{"formula": "aluminum indium gallium nitride AlInGa₄N₆", "sg": "Cmm2", "xc": "r2SCAN meta-GGA", "remark": "doubtful: it includes the strain energy of another functional's geometry", "mixing enthalpy with respect to Fmm2 AlGa₂N₃ and Fmm2 InGa₂N₃ [meV/atom]": 17.87}